DFT results

formula & symmetry & case & method & result \\
\hline
In₂CuAgTe₄ & I-4, tetragonal & - & PET-OMat-S+D3(BJ) (machine-learned potential) & lowest optical-branch frequency at the BZ center (negative for an imaginary mode) 30.82 cm⁻¹ \\
chromium silicon telluride & R-3, rhombohedral & - & PET-OMat-S+D3(BJ) (machine-learned potential) & lowest optical-branch frequency at the BZ center (negative for an imaginary mode) 82.48 cm⁻¹ \\
Al₂ZnMo & I-4m2, tetragonal & - & WC & lowest optical-branch frequency at the BZ center (negative for an imaginary mode) 149.8 cm⁻¹ \\
AlGa₇N₅As₃ & P3m1, trigonal & (0001)-plane biaxial strain: -4.5%, cell clamped out of plane & PBEsol & lowest optical-branch frequency at the BZ center (negative for an imaginary mode) -33.69 cm⁻¹ \\
dizirconium silicide & I4/mcm, tetragonal & (001) biaxial strain, ε = +1.6% & PET-OMat-S (machine-learned potential) & lowest optical-branch frequency at the BZ center (negative for an imaginary mode) 137.0 cm⁻¹ \\
CuPt₂Rh & Pmmm, orthorhombic & - & r2SCAN & lowest optical-branch frequency at the BZ center (negative for an imaginary mode) 86.81 cm⁻¹ \\
CaN2Cl2 & C2/m & +2.4% biaxial strain in the (001) plane & vdW-DF3-opt2 & lowest optical-branch frequency at the BZ center (negative for an imaginary mode) 36.34 cm⁻¹ \\
Sn₂AlPtBa & Imm2, orthorhombic & at the lattice parameters of BaPtInSn₂ & r2SCAN & lowest optical-branch frequency at the BZ center (negative for an imaginary mode) 49.80 cm⁻¹ \\
NiPtSe₄ & P2/m, monoclinic & at the lattice parameters of PtNiS₄ & rVV10 & lowest optical-branch frequency at the BZ center (negative for an imaginary mode) 105.5 cm⁻¹ \\
Al₃InN₂P₂ & P3m1, trigonal & - & r2SCAN & lowest optical-branch frequency at the BZ center (negative for an imaginary mode) 79.02 cm⁻¹ \\
AlV₃Nb₂ & R-3m, rhombohedral & (11-20) biaxial strain, ε = -2.4% & HSE06 & lowest optical-branch frequency at the BZ center (negative for an imaginary mode) 150.2 cm⁻¹ \\
PbSi₃CGe₃ & Pmm2, orthorhombic & (100) biaxial strain, ε = +1.2% & GFN1-xTB (tight binding) & lowest optical-branch frequency at the BZ center (negative for an imaginary mode) 57.22 cm⁻¹ \\
iridium monoboride & P6₃/mmc, hexagonal & - & SOGGA & lowest optical-branch frequency at the BZ center (negative for an imaginary mode) 169.2 cm⁻¹ \\
La2Rh & R-3m & -2.4% biaxial strain in the (0001) plane & PBEsol & lowest optical-branch frequency at the BZ center (negative for an imaginary mode) 65.15 cm⁻¹ \\
C54 titanium digermanide & - & (100) biaxial strain, ε = -1% & r2SCAN & lowest optical-branch frequency at the BZ center (negative for an imaginary mode) 96.17 cm⁻¹ \\
Mo₅Ti₃ & P-4m2, tetragonal & - & PBEsol & lowest optical-branch frequency at the BZ center (negative for an imaginary mode) 137.8 cm⁻¹; phonon resistivity ρph perpendicular to c at T = 300 K 18.71 μΩ·cm; phonon contribution to the c-axis resistivity at 300 K 19.33 μΩ·cm; electron-phonon coupling constant λ 0.680; conduction-electron mean free path at 300 K 3.523 nm \\
WMoPtAl9 & P312 & - & MACE-MPA-0 (machine-learned potential) & lowest optical-branch frequency at the BZ center (negative for an imaginary mode) 83.29 cm⁻¹ \\
LuCsSe₂ & P6₃/mmc, hexagonal & - & r2SCAN+D3(BJ)-ATM & lowest optical-branch frequency at the BZ center (negative for an imaginary mode) 30.97 cm⁻¹; average electronic part of the relative permittivity 5.186; long-wavelength index of refraction (isotropic average) 2.277; birefringence Δn (ne − no) -0.155 \\
β-cristobalite AlPO4 & F-43m & - & BLYP & lowest optical-branch frequency at the BZ center (negative for an imaginary mode) -76.48 cm⁻¹ \\
Hf₄CN₃ & Amm2, orthorhombic & - & SevenNet-l3i5 (machine-learned potential) & lowest optical-branch frequency at the BZ center (negative for an imaginary mode) 57.63 cm⁻¹ \\
GaB₄P₅ & R3m, rhombohedral & - & r2SCAN & lowest optical-branch frequency at the BZ center (negative for an imaginary mode) 93.60 cm⁻¹ \\
Ti₂SiPTe₂ & P-4m2, tetragonal & - & r2SCAN+D3(BJ) & lowest optical-branch frequency at the BZ center (negative for an imaginary mode) 72.64 cm⁻¹ \\
InScN₂ & R-3m, rhombohedral & - & PBEsol & lowest optical-branch frequency at the BZ center (negative for an imaginary mode) 103.1 cm⁻¹ \\
copper(I) perrhenate & I-4, tetragonal & - & PBEsol & lowest optical-branch frequency at the BZ center (negative for an imaginary mode) 20.48 cm⁻¹ \\